Simulation summary

According to r2SCAN+D4, Ti(SCN)2Cl2 (P21/c) has a magnetic moment per atom of 0.00 μB per atom.

According to HSE06, LiKTe (P4/nmm) has a calculated direct band gap of 3.37 eV.

At the r2SCAN level, Pb2Si3O8 (I-43m) shows an optical dielectric constant of 3.26, a lowest zone-center optical phonon frequency of 48 1/cm and a frequency of the highest optical mode at the Γ point (LO–TO splitting included) of 1183 1/cm.

At the the Bethe-Salpeter equation (on r2SCAN's bands) level, CsCuF4 (C2/c) shows a Bethe-Salpeter binding energy Eb of the first singlet exciton of 1.060 eV, an energy offset ΔE of the lowest optically bright exciton from the lowest singlet state of 376 meV, a splitting between the lowest singlet and the first non-dark singlet of 376 meV, a total oscillator strength per unit volume of the lowest-energy bright exciton of 1.98 per nm³, an oscillator strength of the first bright exciton along its strongest polarization direction of 5.9 per nm³ and an exciton singlet–triplet splitting of 724.7 meV.

At the r2SCAN level, SnLiP (R3m) shows a magnetic moment per atom of 0.00 μB per atom.

According to r2SCAN, Si3BO3N3 (P6_3/m) has a density ρ of 2.79 g/cm³, a formation energy with respect to competing phases of 134 meV per atom and an E_coh of 6.27 eV/atom.

At the r2SCAN level, HgS2C2N2 (C2/m) shows a density ρ of 3.65 g/cm³, a formation energy with respect to competing phases of 358 meV per atom and an E_coh of 4.17 eV/atom. As measured, HgS2C2N2 (C2/m) has a density of 3.71 g/cm³.

At the r2SCAN level, GaNb3B4 (R-3m) shows a density ρ of 7.17 g/cm³, a formation energy with respect to competing phases of 63 meV per atom, an E_coh of 6.54 eV/atom and a D(EF) of 0.34 per eV per atom.

According to HSE06, Hf3O4F4 (Cmmm) has a static k value of 12.9.

According to r2SCAN, TlPtTa (F-43m) has a magnetic moment per atom of 0.00 μB per atom.

At the r2SCAN level, Pd2Ca2Na (Immm) shows a magnetic moment per atom of 0.00 μB per atom.

According to HSE06, ZnMgS2 (I-42d) has a calculated direct band gap of 3.94 eV.

At the HSE06 level, GeSiHI (P3m1) shows a calculated E_gap of 1.59 eV.

According to HSE06, ZrIn2Br6 (I4/m) has a calculated E_gap of 2.98 eV.

According to r2SCAN, NaRaAu (Cmcm) has a magnetic moment per atom of 0.00 μB per atom.

At the r2SCAN level, SnO (Pbca) shows an electron effective mass m* of 0.61 mₑ.